Calculated properties

AlCo8Fe14Sc6 (space group Fm-3m) was studied in r²SCAN, where its crystal density equals 6.43 g/cc, its signed distance to the hull of all other phases (positive above) equals 64 meV/atom, its crystal binding energy relative to isolated atoms equals 4.71 eV atom⁻¹ and its density of states at the Fermi level equals 0.51 per eV per atom.
CuMnNiO4 (space group Imma) was studied in r2SCAN+U, where its crystal density equals 5.68 g/cc, its signed distance to the hull of all other phases (positive above) equals 48 meV/atom and its density of states at the Fermi level equals 0.26 per eV per atom.
Br2Gd2P (space group P3m1) was studied in r2SCAN+rVV10, where its crystal density equals 6.08 g/cc, its crystal binding energy relative to isolated atoms equals 4.97 eV atom⁻¹ and its density of states at the Fermi level equals 0.28 per eV per atom.
RbS5SbY2 (space group P21/m) was studied in r2SCAN+rVV10, where its crystal density equals 3.55 g/cc and its crystal binding energy relative to isolated atoms equals 4.77 eV atom⁻¹.